Formula; Space group; System; Functional; Remark; Result; experiment
TiPbO₃; #160; constrained to the PbHfO₃ lattice; DSH; -; "onset of strong absorption (10 per μm) 5.046 eV; reflectance at 589 nm 16.26 %; refractive index at 589 nm 2.352; extinction coefficient at 589 nm 0.000; refractive index at 193 nm 3.114; extinction coefficient at 193 nm 1.903"; unstrained TiPbO3 (tetragonal, P4mm): refractive index = 2.75 (at 589 nm)
ZnHg₂Cd₃Te₆; #156; -; r2SCAN; -; volume 34.3 Å³/atom; -
Al2SbAs; R-3m; -; PET-OMat-S (machine-learned potential); without LO-TO splitting; highest zone-center phonon frequency 374 cm-1; -
CrAl3; I4/mmm; +2% uniaxial strain along [001], other dimensions held; PBEsol; not the ground state; "mean distance to the nearest neighbour 2.681 Å; shortest distance from Cr to its first shell of neighbours 2.681 Å; longest distance from Cr to its first shell of neighbours 2.788 Å"; -
Zn₂SiO₄; #122; uniaxially strained by -3% along [001]; PBEsol; -; mean electron effective mass 0.33 m_e; -
PdCoIr₂Si₂; #156; (0001) biaxial strain, ε = -1%; PBEsol; -; net magnetic moment 0.12 μB/atom; -
NiIr₂Si₂; #156; -; PET-OMat-S (machine-learned potential); -; bulk modulus 181 GPa; -
RbCaSbBr6; P312; -; HSE06; -; theoretical band gap 3.89 eV; -